First-principles data

hybrid DFT (HSE06) gives Ga₂AuLa (No. 166) ((0001)-plane biaxial strain: +3%) a volume of 22.9 Å³ per atom.
r²SCAN+rVV10 gives Sc₂Sr₃O₆ (No. 139) a theoretical band gap of 2.98 eV.
DFT-PBEsol gives Ba2CdO3 (Immm) a formation energy of -2.03 eV per atom.
DFT-PBEsol predicts that Ag₃CuTi₂ (No. 187) ((112̄0)-plane biaxial strain: -1.5%) has a density of states within about 0.2 eV of the Fermi level of 0.731 states/eV per atom, an energy relative to the unstrained cell of 5.673 meV/atom and a mean in-plane stress, positive in tension of -4.030 GPa.
PET-OMat-S (machine-learned potential) predicts that Zr2Al (I4/mcm) (remark: without LO-TO splitting) has a highest zone-center phonon frequency of 383 cm⁻¹.
LC-ωPBE predicts that VBiSrBaO₆ (No. 146) has a theoretical band gap of 8.12 eV.
DFT-PBEsol gives Ga₄In₂P₃Sb₃ (No. 156) (remark: without LO-TO splitting) a highest zone-center phonon frequency of 348 cm⁻¹.
HSEsol+SOC predicts that GaPSe₄ (No. 112) (at 1 gigapascals) has a theoretical smallest direct gap of 2.357 eV.
EV93 predicts that Sr2H3F (Pn-3m) has a mean electronic relative permittivity of 2.963, a long-wavelength refractive index (mean over directions) of 1.721 and a birefringence (extraordinary less ordinary index) of 0.000.
BEEF-vdW gives SiBr₂Cl (No. 12) (remark: without LO-TO splitting) a highest zone-center phonon frequency of 564 cm⁻¹.
DFT (r2SCAN) predicts that MgCN2 (P63/mmc) has a lattice constant a of 3.254 Å, a lattice constant c of 9.422 Å, a density of 2.473 g/cm³ and a mean distance to the nearest neighbour of 1.467 Å.
Stillinger-Weber (force field) gives Zn₂HgTe₃ (No. 44) a volume of 30.1 Å³ per atom.
hybrid DFT (HSE06) predicts that PdPtTiMg (No. 216) has an elastic constant C44 of 75.36 GPa and a Poisson's ratio (Hill average) of 0.395.
hybrid DFT (HSE06) gives Ag2CuZn (P4mm) a volume of 15.4 Å³ per atom.
SCAN+rVV10 predicts that Ru₆Hf₂B (No. 225) has a density of states within about 0.2 eV of the Fermi level of 1.097 states/eV per atom.
DFT-PBEsol gives Cu2SiS3 (Cmc21) (+0.75% biaxial strain in the (010) plane) (remark: without LO-TO splitting) a highest zone-center phonon frequency of 537 cm⁻¹.